First-principles data

Mg substituting for Ca (6-fold site) in Ca4PdO6 in R-3c (1 in 16) was studied in HSE (remark: doubtful: it includes the strain energy of another functional's geometry), where its energy of substitution equals 0.5 eV.